First-principles data

According to transition-state theory on optB88-vdW//r2SCAN+rVV10 (no better than guessing on published processes), the initial uptake of tricarbonyl(trimethylenemethane)ruthenium after the inhibitor 3-hexyne (100 Pa; a full layer wherever it stays) on pair of bare Co(0001) and, as its reference, amorphous SiO2 with 4.1 OH/nm² (precursor at 10 Pa) (remark: r2SCAN+rVV10 missed its lab check on sticking probabilities; first steps on ideal surfaces, not a film's selectivity; one patch of a glass that a learned potential made; the reference surface relaxed to a lower form; the slab has a lower form; this approach missed its lab check on selectivity; uptake on Co(0001) is rough) has a log10[uptake rate on Co(0001) / uptake rate on SiO2] at 150 °C of -23.3.